DFT results

[r²SCAN with HSE06 band edges] Cs₃LiTi₇O₁₆ (P1, #1), missing oxygen atom, site 1a at 0.15 0.44 0.23 (remark: further charges may be stable): number of unpaired electrons (q = +2) = 0.00, number of unpaired electrons (q = +1) = 1
[r²SCAN with HSE06 band edges] Pb₃GeO₅ (P2₁, #4), missing lead atom, site 2a at 0.01 0 0.02 (remark: further charges may be stable): number of unpaired electrons (q = +2) = 0.00, number of unpaired electrons (q = -1) = 1, number of unpaired electrons (q = -2) = 0.00
[r²SCAN+rVV10 with HSE06 band edges] WO(P₂O₇) (C2/m, #12), niobium at the tungsten position (remark: further charges may be stable): number of unpaired electrons (q = 0) = 1, number of unpaired electrons (q = -1) = 0.00
[r²SCAN with HSE06 band edges] LiC₂O₂ (C2/m, #12), chlorine at the oxygen position, site 4h at 0 0.26 0.5 (remark: further charges may be stable): number of unpaired electrons (q = +1) = 0.00, number of unpaired electrons (q = 0) = 1